- TaW (space group Cmmm, orthorhombic), (100)-oriented surface, thickness t = 11.1 Å: DFT (PBEsol) E_vac − EF 4.14 eV
- Sn (space group P63/mmc), (0001) surface, 23.0 Å film, hydrogen-capped: RPBE E_vac − EF 4.30 eV
- ordered W0.5Mo0.5Ge0.5Si1.5 (space group Amm2, orthorhombic), (010)-oriented surface, thickness t = 6.8 Å: DFT (r2SCAN) E_vac − EF 4.28 eV
- TaTiO4 (space group Cmmm, orthorhombic), (010)-oriented surface, thickness t = 10.2 Å: vdW-DF-C09 E_vac − EF 4.32 eV
- CoAg2Cu (space group C2/m), (010) surface, 5.4 Å film: PW91 E_vac − EF 4.06 eV
- orthorhombic NiGe (space group Pnma, orthorhombic), (100)-oriented surface, thickness t = 10.6 Å: DFT (PBEsol) E_vac − EF 4.69 eV
- TaW2N3 (space group P-62c, hexagonal), (10-10)-oriented surface, thickness t = 8.7 Å: DFT (PBE) E_vac − EF 4.38 eV
- rock-salt HfN, (001)-oriented surface, thickness t = 20.4 Å: optB88-vdW E_vac − EF 2.27 eV [expt.: HfN (Fm-3m): work function 3.7 eV]